DFT results

tetragonal BaBiO2I (I4_1/amd) by HSE06+D3 → net spin moment 0.00 μB/atom
trigonal AgInP4S6 (P3) by r2SCAN meta-GGA → net spin moment 0.00 μB/atom
HfNb6Mo5 (P3m1) by r2SCAN meta-GGA → net spin moment 0.00 μB/atom
C15 YRh2 by r2SCAN meta-GGA → net spin moment 0.00 μB/atom
Hf5AlSi2 (I4/mcm) by r2SCAN meta-GGA → net spin moment 0.00 μB/atom
cubic PdIn (Pm-3m) by r2SCAN meta-GGA → net spin moment 0.00 μB/atom
trigonal molybdenum trioxide (MoO3) (P31m) by r²SCAN+rVV10 → net spin moment 0.00 μB/atom
columbite-type manganese metavanadate by r2SCAN meta-GGA → net spin moment 0.56 μB/atom
tetragonal AgZn2InSe4 (I-4) by r²SCAN+rVV10 → net spin moment 0.00 μB/atom
CsK7Br2 (R-3m) by r2SCAN meta-GGA → net spin moment 0.00 μB/atom
BaZnOSe (Cmcm) by HSE06 hybrid DFT → net spin moment 0.00 μB/atom
rhombohedral HgCd7S16 (R-3) by r²SCAN+rVV10 → net spin moment 0.00 μB/atom
Rb6NaYZr2As6 (Ibam) by r2SCAN meta-GGA → net spin moment 0.00 μB/atom
hexagonal indium bismuthide (InBi) (P-6m2) by DFT (PBEsol) → net spin moment 0.00 μB/atom
triclinic MgAl2Ti3O10 (P-1) by r2SCAN meta-GGA → net spin moment 0.00 μB/atom
trigonal MnTa2Si4N9 (P3m1) by r2SCAN meta-GGA → net spin moment 0.24 μB/atom